evGW@r2SCAN run on In4Ga3AlSb8 (space group P-4m2, tetragonal) finished: computed direct band gap = 0.693 eV
HSE06 run on LiAgSe (space group Pmn21, orthorhombic) finished: computed energy band gap = 1.52 eV
rVV10 run on Sn2ZrS4Te2 (space group P3m1, trigonal) finished: density ρ = 4.985 g/cc, ⟨d_NN⟩ = 2.707 angstrom, unit-cell parameter a = 3.841 angstrom, length of lattice vector c = 18.57 angstrom, avg. 1NN shell distance (Sn site) = 2.657 angstrom
LDA run on stannite CZGeS, (001) in-plane biaxial strain of -0.5% finished: computed direct band gap = 0.433 eV; vs expt.: unstrained Cu2ZnGeS4 (stannite, I-42m): band gap = 2.25 eV (300 K, direct)
HSE06 run on Rb2SrSnTe4 (space group I-42m, tetragonal) finished: computed direct band gap = 2.017 eV
HSE06 run on InAuNiSn (space group P3m1, trigonal), (11-20) in-plane biaxial strain of +1.5% finished: DOS near E_F (about ±0.2 eV) = 0.404 states/eV per atom, average Fermi velocity = 9.582 10⁵ m/s, mean in-plane normal stress in the tension-positive convention = 1.692 GPa
WC run on CdSe (cadmium(II) selenide) (space group P42/mnm, tetragonal) (remark: without LO-TO splitting) finished: maximum zone-center phonon frequency (no LO-TO splitting) = 207 cm-1
LDA run on NiCuAl2 (space group P-6m2, hexagonal) finished: DOS near E_F (about ±0.2 eV) = 0.355 states/eV per atom, average Fermi velocity = 6.171 10⁵ m/s
PBEsol run on Au2HgGeTe4 (space group I-42m, tetragonal), +1% [100] uniaxial strain finished: lowest zone-center optical phonon frequency (negative if imaginary) = 18.55 cm-1
PBEsol run on Sc2Ag2C (space group R-3m, rhombohedral) (remark: without LO-TO splitting) finished: maximum zone-center phonon frequency (no LO-TO splitting) = 514 cm-1
r2SCAN run on RbScC2S4O2 (space group P-1) (remark: doubtful: the cell and its end members may not have kept one structure) finished: mixing energy relative to RbScC2O6 and RbScC2S6 in the R-3 structure = 8.473 meV/atom
r2SCAN run on ferroelectric orthorhombic zirconium(IV) oxide, +1.2% [001]/[010] shear strain finished: energy relative to the unstrained structure = 0.442 meV/atom, τ = 1.036 GPa